Task: estimate the LAK on r²SCAN geometries result for an O atom (bonded to 1 Ga and 1 Zn; to 1 In, 1 Ga and 1 Zn without the defect; 1.47 Å from the defect) at interstitial H (charge -1; as a hydroxyl; nearest metals Ga at 2.2 Å, In at 2.6 Å, In at 2.6 Å, Zn at 2.9 Å and In at 3.4 Å) in a-InGaZnO4 obtained at a quenching rate of 270 K ps⁻¹ (remark: such values missed their lab check; a learned potential made the glass; it may ionize in a larger cell; metals trap two of the electrons, and in HSE06 such forms are almost never as stable as charge +1).
Answer: C_Q (e²qQ/h) of ¹⁷O 3.73 MHz

Task: estimate the r²SCAN+rVV10 result for the reaction O-[C3H9Si]* + MoO2Cl2 → O-MoOCl2(O[C3H9Si])* at a full inhibitor layer of hexamethyldisilazane (bound by SiMe3(NHSiMe3) + H* → SiC3H9* + SiC3H11N; 2.8 per nm²) on amorphous SiO2 with 4.1 OH per nm² (1.45 nm² cell) (remark: one patch of a glass that a learned potential made; the slab has a lower form).
Answer: shorter reacting Si–O bond distance at the saddle point 1.91 Å, longer of the two reacting Si-O distances at the TS 2.13 Å and reacting Mo-O distance at the transition state 2.15 Å